Computed values

La4RhSn [C2/c], 119Sn Mössbauer spectrum | DFT (r2SCAN) | tin isomer shift referenced to SnO₂ or CaSnO₃ 1.86 mm/s | ΔE_Q(Sn) -0.37 mm/s | electric field gradient V_zz at Sn 4.34 ×10²¹ V/m² | EFG asymmetry parameter η at the Sn site 0.40
Ga₂O₃ [R3m] | r2SCAN shifted to the HSE06 gap | direct-transition absorption onset at α = 1 × 10⁴ cm⁻¹ 3.84 eV | calculated energy difference ΔE (absorption onset minus band gap) 0.06 eV | direct-transition absorption onset at α = 10 × 10⁴ cm⁻¹ 4.94 eV | α_dir(589 nm) 0.00 per μm | ideal solar cell efficiency for a 0.5 μm thick absorber with direct absorption only 0.2 %
C₂₄H₂₀I₂N₄O₁₀ [P-1] | r2SCAN+rVV10 | N 2p orbital occupancy per atom 3.0 | centroid of the occupied N 2p PDOS (E_VBM = 0) -7.07 eV | I 5p orbital occupancy per atom 4.9 | centroid of the occupied I 5p PDOS (E_VBM = 0) -1.63 eV
Rb3H2I3 [P-1] | r2SCAN+rVV10 | hole eff. mass (8° from a) 0.91 m0 | hole effective mass m_h* at 17° from the b* axis 4.7 m0 | hole effective mass perpendicular to the ab plane 6.6 m0
Li₄Sc₃NpTe₈ [R-3m] | r2SCAN+rVV10 | DOS effective mass m_d* of the conduction band 0.80 m0 | conduction-band effective DOS at 300 K 1.8e+19 per cm³ | gap to the next-higher conduction band in the same spin channel 0.00 eV | ΔE from CBM to opposite-spin CBM 0.11 eV | effective mass (holes) 0.42 m0 | hole DOS mass m_dh 1.3 m0
W₄Al₁₇ [C2/c] | DFT (r2SCAN) | formation energy -0.18 eV atom⁻¹
Pd₂RhSb [P4/mmm] | DFT (r2SCAN) | d_NN(Pd–Pd) 2.78 Å | distance between the nearest rhodium and antimony atoms 2.78 Å
RbTl₂SmBr₆ [R3] | r2SCAN+rVV10 | m_h (∥ ab) 2.0 m0 | effective mass of holes in the c direction 7.8 m0